First-principles data

amorphous indium gallium zinc oxide with an atomic ratio of In:Ga:Zn = 10:1:1, 6 Ga atoms, defect-free, melt-quenched sample 5 | r2SCAN (remark: not checked against measurements; a learned potential made the glass) | atom-to-atom spread (1σ) of the initial-state Ga 1s shift 0.19 eV | lowest initial-state Ga 1s core-level shift (CLS) with respect to the mean binding energy -0.32 eV | largest upward shift of the Ga 1s core-level binding energy from its site-averaged value (initial-state model) 0.32 eV